Simulation summary

At the DFT (PBEsol) level, spinel Rh2CoO4 shows a magnetic moment of 0.0 μB per atom.